Calculated properties

a parallel bilayer of GaSe sliding from AbbA BccB to AbbA CaaC stacking, under a vertical pressure of 1 GPa, sites lettered from the bottom, anions in capitals by DFT (LDA) (remark: not checked against measurements) -> lattice constant (fixed at the lone layer's) 3.706 Å, change in the electrostatic potential step (vacuum above minus below) 82.5 mV, switchable 2D polarization (half the magnitude of the change in the vertical dipole per area) 0.365 pC/m, sliding barrier 24.52 meV per unit cell, sliding barrier per area 2.061 meV/Å², peak interlayer shear stress 489 MPa
a-In–Ga–Zn–O with cation ratio In:Ga:Zn = 2:1:1, O atom (of those within 4 Å) whose 1s level changes most at an O vacancy holding two H (charge 0) by DFT-r2SCAN (remark: such values missed their lab check; a learned potential made the glass; some sites include a lasting rearrangement of the glass) -> size of the quadrupole coupling C_Q of ¹⁷O (mean over 8 sites) 2.66 MHz, size of the quadrupole coupling C_Q of ¹⁷O (lowest of 8 sites) 1.51 MHz, size of the quadrupole coupling C_Q of ¹⁷O (highest of 8 sites) 4.50 MHz, scatter (1σ) of the size of the quadrupole coupling C_Q of ¹⁷O (over 8 sites) 0.96 MHz
short-circuited metal-insulator-metal stack (metal: Mo(110), insulator: wurtzite Al0.67Sc0.33N(0001)), 8 cation planes thick, ordered alloy with zigzag chains of the rarer cation, bcc Mo strained to fit the film, single domain, with 1/3 O added for each outermost cation at its top interface, polarized away from the top interface by TASK on r2SCAN+rVV10 geometries (remark: the same calculation in HSE06 missed its lab check; an interface reacted) -> electron barrier (interface that the polarization points away from) 1.80 eV, electron barrier (interface that the polarization points toward) 1.77 eV, hole barrier (interface that the polarization points away from) 2.16 eV, hole barrier (interface that the polarization points toward) 2.19 eV
tantalum carbide (TaC) (Fm-3m, #225), diffusion of interstitial phosphorus, equilibrium configuration P replacing C (host C ejected), highest transition state for diffusion in 3D, 2-fold C coordination by DFT-r2SCAN (remark: rough, from a coarse k-mesh) -> relaxation volume 20.8 Å³
I loss from adsorbed AlI3 to give AlI2* and I* on the Al/Co termination of CoAl(110) after preadsorption of 6.6 Cl atoms nm⁻², slab area 0.91 × 10⁻¹⁴ cm² per cell by harmonic transition-state theory on optB88-vdW//rev-vdW-DF2 (remark: the same calculation in rev-vdW-DF2 missed its lab check on clean surfaces' barriers; the saddle has no imaginary mode on a rigid slab; the layer rearranges into a higher form than its reference, and a lower one may exist; any barrier to entering the layer is left out; may be too fast, as any rise to the separated fragments isn't counted) -> log10 of the reaction probability per collision from the gas (300 °C, if the layer doesn't block it) -0.2
non-polar orthorhombic (Pbcn) HfO2 with La on 12.5% of the cation sites and compensating vacancies on 3.12% of the O sites, with the dopants filling adjacent cation planes in turn, normal to the polar phase's b axis, Hf28La4O62 supercell, zero stress by HSE06 on r2SCAN+rVV10 geometries (remark: not checked against measurements) -> calculated band gap (counting any defect levels) 5.36 eV
rutile SnO2, nitrogen–antimony defect pair (N_{O}–Sb_{Sn}), +1 charge state, S = 1/2, symmetry close to Cs by r2SCAN on HSE06 geometries -> net spin on all the N atoms 0.91 electrons, net spin on all the O atoms 0.11 electrons, net spin on all the Sb atoms -0.01 electrons, net spin on all the Sn atoms -0.01 electrons
beryllium selenide (BeSe) (F-43m, #216), (111)[-1-12] shear loading, all other σ_ij = 0 by DFT-PBEsol -> true shear stress (at 21% shear strain) 11.0 GPa, true shear stress (at 24.5% shear strain) 12.5 GPa, true shear stress (at 28% shear strain) 13.7 GPa, true shear stress (at 31.5% shear strain) 14.3 GPa, true shear stress (at 33.2% shear strain) 14.1 GPa, true shear stress (at 35% shear strain) 13.0 GPa
baddeleyite-type HfO2, indium–silicon defect pair (In_{Hf}–Si_{Hf}), ground-state structure at each charge state q by DD-r2SCAN (remark: not checked against measurements) -> lowest principal value of the elastic dipole (positive if it expands the crystal) (charge -1, Fermi level at the valence band top) -14.7 eV, middle principal value of the elastic dipole (positive if it expands the crystal) (charge -1, Fermi level at the valence band top) 7.4 eV, highest principal value of the elastic dipole (positive if it expands the crystal) (charge -1, Fermi level at the valence band top) 12.6 eV
Ga2O3 in the amorphous phase, O atom (bonded to 3 Ga; 2.86 Å from the defect) (the higher in coupling of 2 such) at interstitial H (charge +1; as a hydroxyl; nearest metals Ga at 2.3 Å, Ga at 2.4 Å, Ga at 2.4 Å, Ga at 2.5 Å and Ga at 2.9 Å) by HSE06 on r2SCAN geometries (remark: such values missed their lab check; a learned potential made the glass) -> quadrupole coupling C_Q of ¹⁷O 5.58 MHz
a Ge vacancy near the interface of pseudomorphic Si0.5Ge0.5 on Si(001), 7.7 Å into the Si0.5Ge0.5 from interface 1, at a site bonded to 3 Ge + 1 Si, Fermi level at the VBM of Si0.5Ge0.5, against Ge by HISS (remark: one site in one model; not checked against measurements) -> formation energy (charge +1) 3.88 eV
zinc-blende InP, selenium at the phosphorus position, charge +1, atom: In with 3 P at 2.53 Å and 1 Se at 2.72 Å, 2.7 Å from the defect by DFT-r2SCAN -> Bader charge of In (ground state) 0.85 e, change in the Bader charge of In (from the perfect crystal) 0.03 e
a-In–Ga–Zn–O with cation ratio In:Ga:Zn = 2:1:2, O atom (bonded to 2 In, 1 Ga and 1 Zn; 3.52 Å from the defect) at interstitial H (charge -1; as H on metal; nearest metals Ga at 1.6 Å, Ga at 1.9 Å, Zn at 3.1 Å, In at 3.1 Å and Ga at 3.4 Å) by HSE06 on r2SCAN geometries (remark: such values missed their lab check; a learned potential made the glass; usually not the lowest form at this charge; includes a lasting rearrangement of the glass) -> quadrupole coupling C_Q of ¹⁷O 2.71 MHz
bare beta-Si3N4 (0001), band of the antisymmetric Si-N stretch of N bonded to three Si (mixed with the skeletal bend at Si bonded to three C and N; the higher in wavenumber of 2 such; one mode per cell) at the reacting site after the step SiMe3(NMe2) → SiMe3* + NMe2*, computational cell 1.5 nm² in area by DFT-PBEsol (remark: not checked against measurements; the product may have lower forms; rough, from few k-points) -> infrared intensity (per cell, summed over both in-plane directions) 810 km/mol
P_Al at the Σ5(210)[001] STGB in NiAl (CsCl structure), solute coverage of 5.45 nm⁻² by DFT-r2SCAN -> shortest P-Ni distance 2.21 Å, Bader charge of the P solute -0.39 e, expansion normal to the boundary, relative to the clean one -0.14 Å
wurtzite AlN (P63mc), Ca on Al's site next to Ga on Al's site, charge +1, spin 1, about C1 symmetry, nucleus: Ca with 5 N at 2.16 to 2.86 Å, part of the defect, 2.22 Å from the atom with the most spin by PBEsol on HSE06 geometries -> net spin on the atom (in its Voronoi cell) 0.091 electrons
amorphous InZnO_x (In/Zn = 5/1), O atom (bonded to 3 In and 1 Zn; 3.36 Å from the defect) at interstitial H (charge +1; as a hydroxyl; nearest metals In at 2.5 Å, In at 2.6 Å, In at 2.7 Å, In at 2.8 Å and Zn at 2.9 Å) by HSE06 on r2SCAN geometries (remark: such values missed their lab check; a learned potential made the glass) -> quadrupole coupling C_Q of ¹⁷O 4.07 MHz
gaseous SnMe(vinyl), name: methyl(vinyl)tin by binary-encounter-Bethe (BEB) theory on G0W0 levels//ωB97X-D3(BJ) (remark: not checked against measurements) -> electron energy at the peak of the ionization cross section 62 eV
cubic Sc2O3, magnesium at the scandium position, on Sc bonded to 6 O at 2.12 Å on average, magnetization 1 μB per cell at charge 0 and 0 μB per cell at charge -1, not the lowest-energy form at charge -1 by DD-r2SCAN (remark: the same atoms are lower as another defect; from an extrapolated curve; such barriers missed their lab check, and real ones can be far lower) -> classical capture barrier from the configuration-coordinate curves (hole capture at charge -1) 0.00 eV, Marcus capture barrier (hole capture at charge -1) 0.00 eV
decomposition of adsorbed WO2Cl2 to adsorbed WO2Cl and adsorbed Cl on silicon-terminated tetragonal WSi2(112) with 8.0 preadsorbed chlorine atoms per square nanometer, slab area 1.24 × 10⁻¹⁴ cm² per cell by r2SCAN+rVV10//rev-vdW-DF2 (remark: the same calculation in rev-vdW-DF2 missed its lab check on clean surfaces' barriers; the surface itself rearranges; the layer rearranges into a higher form than its reference, and a lower one may exist; an adsorbed state may be short-lived; the layer has a lower arrangement that the search missed; the saddle has no imaginary mode on a rigid slab; may include a further rebuilding of the surface) -> activation barrier from the adsorbed reactant 0.19 eV
indium gallium zinc oxide (InGaZnO4) (P2/m, #10), nitrogen–vacancy defect pair (N_{O}–V_{In}), Ga and Zn ordered in rows, charge -1, spin 1/2, on the In site with 6 O at a mean 2.19 Å and the O site with 1 Ga and 3 In at a mean 2.15 Å, about C1 symmetry, nucleus: O with 1 N at 1.35 Å, 1 Zn at 2.10 Å and 1 In at 2.31 Å, part of the defect, 1.35 Å from the atom with the most spin by DFT-HSE06 (remark: this charge is never the stable one) -> isotropic ¹⁷O hyperfine coupling a -32.9 MHz, axial ¹⁷O hyperfine coupling b (A∥ = a + 2b) -45.5 MHz, quadrupole coupling eQVzz/h of ¹⁷O -11.5 MHz, field-gradient asymmetry η 0.32, net spin on the atom (in its Voronoi cell) 0.254 electrons, net s spin on the atom (in its PAW sphere) 0.005 electrons
a-In–Ga–Zn–O with cation ratio In:Ga:Zn = 10:1:1, O atom (bonded to 2 In and 1 Ga; 3.86 Å from the defect) at interstitial H (charge +1; as a hydroxyl; nearest metals In at 2.6 Å, In at 2.6 Å, Zn at 2.7 Å, In at 2.8 Å and In at 3.3 Å) by DFT-r2SCAN (remark: not checked against measurements; a learned potential made the glass; without the cell's charged background, about 0.2 eV higher per unit of positive charge; with the core hole its sign may differ) -> initial-state O 1s binding-energy shift (relative to its element's mean in the defect-free film) 0.52 eV, initial-state O 1s binding-energy shift (relative to the same atom without the defect) 0.50 eV
bare GaN(10-10) surface, surface N atom (bonded to 3 Ga, and to C of the adsorbate; level with the adsorbate-free surface's top heavy atom) beside intact adsorbed CO, θ = 1.01 nm⁻² by r2SCAN+rVV10 -> shortest bond length N-Ga 1.92 Å, longest bond length N-Ga 2.23 Å, bond length N-C (to the adsorbate) 1.38 Å
a-In–Ga–Zn–O with cation ratio In:Ga:Zn = 5:1:6, metal with the most spin at an O vacancy holding one H (charge 0; with one electron trapped on metals) by LAK on r2SCAN geometries (remark: not checked against measurements; a learned potential made the glass; the isotropic part lacks core polarization; such forms are almost never the stable ones; most sites may ionize in a larger cell; some sites aren't minima in HSE06; some sites have a separate and much higher structure than the next lower charge's) -> isotropic ¹¹⁵In hyperfine coupling (mean over 9 sites where that is In) 3953 MHz, isotropic ¹¹⁵In hyperfine coupling (lowest of 9 sites where that is In) 1885 MHz, isotropic ¹¹⁵In hyperfine coupling (highest of 9 sites where that is In) 7740 MHz, scatter (1σ) of the isotropic ¹¹⁵In hyperfine coupling (over 9 sites where that is In) 1871 MHz, isotropic ¹¹⁵In hyperfine coupling (mean over the 3 sites where it's bonded to 3 O) 3776 MHz, isotropic ¹¹⁵In hyperfine coupling (mean over the 4 sites where it's bonded to 4 O) 2765 MHz
3R-like WSi2N4 homobilayer with the stacking sequence AbBcBbA BcCaCcB, compressive normal stress of 8 GPa across the layers, letters run bottom to top, capital letters denote anions by optB86b-vdW (remark: not checked against measurements) -> valence band maximum relative to the vacuum above -4.734 eV, conduction band minimum relative to the vacuum above -3.164 eV
second transition state in the aqueous cleavage of the Si-Si bond of SiH(OSiH3)2-SiH3 (a cluster model of silicon's native oxide) by NH2O⁻, 3 further explicit waters, etchant at 1 mol/L, associative path; at this point: Si-Si breaks by ωB97M-V/SMD//B3LYP-D4 -> Si-Si Wiberg bond order (bond to the leaving group) 0.26, intrinsic atomic orbital charge on the central Si 1.56 e, intrinsic atomic orbital charge on the leaving Si -0.20 e
RhAl (Pm-3m), Au on Rh's site, rich limits set by the pure elements or spontaneous vacancies, ignoring other compounds by RPBE on r2SCAN geometries (remark: not checked against measurements) -> solution energy (Rh-rich, Au from bulk Au) 2.07 eV, solution energy (Al-rich, Au from bulk Au) 0.48 eV
wurtzite ZnO, lithium–silicon defect pair (Li_{Zn}–Si_{Zn}), charge +1, Cs symmetry, local vibrational mode: the 4th highest of 8 found about its light atoms, mostly of atoms other than the defect's Si and Li by DFT-r2SCAN (remark: its lab check passed, but had no case like this; further local modes may be missing) -> harmonic wavenumber 771 cm-1, harmonic wavenumber (³⁰Si in place of ²⁸Si at the defect's Si) 770 cm-1
bare (111)-oriented platinum surface, C atom (bonded to H and 2 C, and to Pt of the surface) of intact adsorbed acetylacetone (enol), θ = 0.94 nm⁻² by PBEsol ΔSCF on r2SCAN+rVV10 geometries (remark: its lab check passed, but had no case like this) -> core-level C 1s binding energy (from the Fermi level, calibrated to one measured line) 284.17 eV
polar orthorhombic (Pca21) ZrO2 with La on 3.12% of the cation sites and V on 3.12% of the cation sites, stress-free, one quasi-random Zr30LaVO64 cell by HSE06 on r2SCAN+rVV10 geometries (remark: not checked against measurements) -> calculated band gap (counting any defect levels) 3.23 eV
the reaction HCOOH* + F* → HCOO* + HF* on Ir(211) precovered with 12.8 F per nm², 1.09 nm² cell by r2SCAN+rVV10//rev-vdW-DF2 (remark: the same calculation in rev-vdW-DF2 missed its lab check on clean surfaces' barriers; the layer rearranges into a higher form than its reference, and a lower one may exist; an adsorbed state may be short-lived) -> reverse activation barrier from the separately adsorbed products 1.06 eV
c-In2O3, titanium–oxygen defect pair (Ti_{In}–O_{i}), C1 geometry, q = +1 by HSE06 at r2SCAN's lattice -> bond length O-O (at the defect) 1.430 Å